Compound & Symmetry & Theory & Remark & net magnetization [Bohr magnetons per atom] \\
\hline
RaCuCdF7 & P21/c & r²SCAN+U & the magnetic order is undecided & 0.20 \\
VMo2C2 & R-3m & r2SCAN & - & 0.00 \\
In$_2$Sn & C2/m & vdW-DF3-opt2 & - & 0.00 \\
BiInO$_3$ & Pna2$_1$ & r²SCANh & - & 0.00 \\